Simulation summary

crystal & space group & system & method & calculated band gap [eV] \\
\hline
Cd3ZnS2Te2 & R3m & +1% biaxial strain in the (0001) plane & HISS+SOC & 1.01 \\
Ir5Ni3 & I-4m2 & -0.8% biaxial strain in the (001) plane & r2SCAN+rVV10 & 0.00 \\
monoclinic C8H7NO2 & P2_1, monoclinic & pressurized to 0.5 GPa & HSE06+D3(BJ) & 3.53 \\
tetragonal RbGeTe2 & I4/mcm, tetragonal & with the lattice vectors of RbSnTe2 & optB86b-vdW & 0.00 \\
Co4Al2Si3Ge & Cm & at 5 GPa & optPBE-vdW & 0.00 \\
monoclinic Cs2CaZn2S4 (cesium calcium zinc sulfide) & C2/m, monoclinic & - & DFT-HSE06 & 3.59 \\
monoclinic SrGe3Te4 & Pm, monoclinic & with the lattice vectors of BaGe3Te4 & GW (G0W0 from r2SCAN) & 0.96 \\
ScGeNO2 & Imma & - & DFT-r2SCAN & 1.57 \\
orthorhombic In2CrTeO8 & Cmmm, orthorhombic & - & DFT-r2SCAN & 0.24 \\
monoclinic Al3GaSe6 (aluminum gallium selenide) & Cm, monoclinic & - & HSEsol & 2.87 \\
orthorhombic InGaSbAs & Pmm2, orthorhombic & - & MS-PBEl & 0.00 \\
triclinic BaNa2GeSSe3 & P1, triclinic & - & BEEF-vdW & 1.90 \\